{"formula": "BaSrTi2N4", "sg": "I-4", "xc": "r2SCAN+D3(BJ)-ATM", "average volume per atom [Å3/atom]": 16}
{"formula": "trigonal PdCo4Fe", "sg": "No. 156", "xc": "HSE", "average volume per atom [Å3/atom]": 13}
{"formula": "Sc2Zr3N4", "sg": "P-3m1", "xc": "GGA-PBEsol", "average volume per atom [Å3/atom]": 13}
{"formula": "tetragonal Al3As2Sb", "sg": "No. 119", "xc": "DFT-LDA", "average volume per atom [Å3/atom]": 24}
{"formula": "NaLi2AuI4", "sg": "I-42m", "xc": "SevenNet-0 (machine-learned potential)", "average volume per atom [Å3/atom]": 36}
{"formula": "orthorhombic MnW3", "sg": "No. 65", "xc": "HISS", "remark": "doubtful", "average volume per atom [Å3/atom]": 16}
{"formula": "Zr4GeSi", "sg": "I422", "case": "-1.5% biaxial strain in the (100) plane", "xc": "HISS", "average volume per atom [Å3/atom]": 19}
{"formula": "tetragonal Ag4LuLa3O4", "sg": "No. 107", "xc": "GGA-PBEsol", "average volume per atom [Å3/atom]": 20}
{"formula": "monoclinic HgSn3Pb2S6", "sg": "No. 8", "xc": "vdW-DF2", "average volume per atom [Å3/atom]": 29}
{"formula": "monoclinic Cd3Pt", "sg": "No. 12", "xc": "N12", "average volume per atom [Å3/atom]": 19}
{"formula": "tetragonal ZnCdZrSc", "sg": "No. 99", "xc": "MACE-MPA-0 (machine-learned potential)", "average volume per atom [Å3/atom]": 20}
{"formula": "monoclinic CdAg2SiSTe3", "sg": "No. 8", "xc": "GGA-PBEsol", "average volume per atom [Å3/atom]": 28}